Simulation summary

gas-phase dissociation GeMe(OMe)2⁻ → GeMe(OMe) + OCH3⁻ by ωB97M-V//ωB97X-D3(BJ) (remark: not checked against measurements) => energy of dissociation at 0 K 2.61 eV
Se + La system (two neutral atoms in free space), lowest state found, V(r)/(Z_1Z_2e²/4πε_0r) by scalar-relativistic r²SCAN (remark: not checked against measurements) => interatomic screening function at 0.3 Å separation 0.119, interatomic screening function at 0.35 Å separation 0.0946, interatomic screening function at 0.4 Å separation 0.0741, interatomic screening function at 0.45 Å separation 0.0588, interatomic screening function at 0.5 Å separation 0.0478, interatomic screening function at 0.6 Å separation 0.0329
fluorinated m-HfO2(-111) slab with 18.3 F atoms per nm² of surface, surface Hf atom (bonded to 3 O and 3 F, and to Cl of the adsorbate; 2.2 Å below the adsorbate-free surface's top heavy atom) beside intact adsorbed SiMe3Cl, coverage = 0.76/nm2 by PBEsol ΔSCF on r²SCAN+rVV10 geometries (remark: its lab check passed, but had no case like this; the surface is metastable, as it has a lower form; a bond of the surface opens; less sure for a transition metal in a compound) => Hf 4f7/2 CLS relative to the substrate component 0.80 eV
amorphous In-Zn-O with In:Zn = 5:1, O atom (bonded to 4 In at 2.12 to 2.36 Å), pristine, quenched model 1 by r²SCAN with semicore states (remark: such values missed their lab check; a learned potential made the glass) => ¹⁷O QCC (C_Q) 2.84 MHz
gas-phase reaction Ir(MeCp)(CO)2 + NH3 → Ir(NH2)(CO)2 + MeCpH by ωB97M-V//PBE0-D3(BJ) (remark: not checked against measurements; the saddle lies below the separated products; the barrier from the reactants' complex may be much higher) => one-step enthalpic barrier at 298 K, measured from the isolated reactants 126.3 kJ/mol, Δ‡G (one step, 298 K, 1 bar, from separated reactants) 173 kJ/mol, Δ‡G (one step, 500 K, 1 bar, from separated reactants) 206 kJ/mol, Δ‡G (one step, 700 K, 1 bar, from separated reactants) 239 kJ/mol
the aqueous cleavage of the B-O bond of B(OH)2-OSi(OH)3 (a cluster model of borosilicate glass) by HCl, 3 further explicit waters, etchant at 1 mol/L, its parts already together, an alternative to the lowest path found, direct path with no adduct by PBE0-D3(BJ)/SMD//B3LYP-D4 (remark: this method missed its lab check) => Δ‡G at 25 °C (greatest increase from the reactants or any preceding local minimum) 98.5 kJ/mol
antipolar orthorhombic ZrO2 (Pbca) with 6.25 cat.% Al, 6.25 cat.% Ga and charge-compensating oxygen vacancies (3.12% of O sites), unstressed, disorder represented by a single Zr28Al2Ga2O62 quasirandom cell by DFT (r2SCAN) (remark: not checked against measurements) => shortest lattice parameter of the pseudocubic cell 5.045 Å, length of the middle pseudocubic axis 5.073 Å, longest edge of the pseudocubic cell 5.201 Å
beta-Si3N4, Zr_Si center, charge -1, spin 1/2, about Cs symmetry, nucleus: Zr with 5 N at 2.02 to 2.70 Å, part of the defect and with the most spin by r²SCAN on HSE06 geometries => Voronoi atomic spin population ρ 0.467 electrons
gaseous n-C4F9⁺, singlet, cation of: nonafluorobutyl radical by ωB97X-D3(BJ) => zero-point vibrational energy 1.404 eV
dried amorphous SiO2 substrate with exposed, strained silicon sites and 1.4 × 10¹⁴ free OH groups per cm², surface Si atom (bonded to 3 O, and to N of the adsorbate; 1.4 Å below the adsorbate-free surface's top heavy atom) beside reacted ZrCp(NMe2)3 (split into C9H17N2Zr (on O) and C2H6N (on Si)), coverage = 0.69/nm2 by r²SCAN+rVV10 (remark: one small patch, and a learned potential made the glass; the surface is metastable, as it has a lower form; other products may be lower) => smallest bond length d(Si–O) 1.62 Å, longest Si–O bond length 1.65 Å, Si–N bond length to the adsorbate 1.69 Å
Ru(CH3C(O)CHC(CH2)O)* → Ru* + CH3C(O)CHC(CH2)O* on Ru(10-11) by r²SCAN+rVV10//rev-vdW-DF2 (remark: the same calculation in rev-vdW-DF2 missed its lab check) => activation energy from the adsorbed reactant 0.74 eV
MoSi2 [No. 139], vanadium on the molybdenum sublattice at the (110) stacking fault, one half-crystal displaced by 1/4[1-11] relative to the other by DFT (r2SCAN) => Bader charge of V at the site nearest the fault plane 0.85 e, d_NN(V), site closest to fault plane 2.527 Å, QTAIM charge of V at a site remote from the fault 0.83 e, nearest-neighbor distance of V far from the fault 2.559 Å, V_rel (far from the fault) -2.4 Å3
Al-terminated γ-TiAl(110) with one Ti atom replaced by Sb at a depth of 1.3 Å, indices in the basis of the four-atom cell's lattice vectors by rev-vdW-DF2 (remark: this method missed its lab check on pure metals) => substitution energy of Sb for Ti (Sb referenced to gas-phase SbH3 minus 3/2 H2, Ti to solid Ti) -1.49 eV, segregation energy ΔE_seg referenced to a like site 4.2 Å beneath the surface (negative values favour this site) -1.02 eV
Ti2N [No. 136], bound H–vacancy pair, with the vacancy on the N site,, H adjacent to 6 Ti, relative to the defect-free crystal and gas-phase H2, pure N as reservoir for the removed N by DFT (r2SCAN) (remark: not checked against measurements) => heat of solution without zero-point correction 3.66 eV, E_sol (with ZPE) 3.69 eV
thermal ALD of RuSi on Ru/Si-terminated CsCl-type RuSi(110) from Ru(acac)2(CO)2, then SiCl4, then H2, doses: 10 Pa for 2 s then 100 Pa for 10 s then 100 Pa for 10 s, with 5 s purges, acac: acetylacetonate by a mean-field microkinetic model on optB88-vdW//rev-vdW-DF2 (worse than guessing on published processes) (remark: this model missed its lab check; the model has no sink for the precursor's carbon, so any that stays limits growth; some by-products' volatility is assumed; saturation is unsure, as dense layers rebuild the surface; no growth of RuSi, with solid SiO2 favoured; that may be false, as this functional puts deposition too far uphill; not yet steady) => net Ru deposition per ALD cycle at 100 °C 0.0091 atoms/nm², net Si deposition per ALD cycle at 100 °C 0.027 atoms/nm², net Ru deposition per ALD cycle at 200 °C 0.00 atoms/nm², net Si deposition per ALD cycle at 200 °C 0.00 atoms/nm²
gas-phase reaction ZnH(NEtMe) → Zn(NEtMe) + H by a collision-limit estimate on ωB97M-V//PBE0-D3(BJ) (remark: not checked against measurements) => log10 of the upper limit to the high-pressure-limit rate constant (s⁻¹) at 200 °C -21.4, log10 of the upper limit to the high-pressure-limit rate constant (s⁻¹) at 300 °C -14.7, log10 of the upper limit to the high-pressure-limit rate constant (s⁻¹) at 400 °C -10.0